[r2SCAN] Ni at the (11-24)[1-100] symmetric tilt grain boundary in hcp Ru, 1.55 solute atoms per nm² (remark: this method missed its lab check): most negative segregation energy among the sites, from the most stable site in bulk Ru (negative = attractive) = -0.37 eV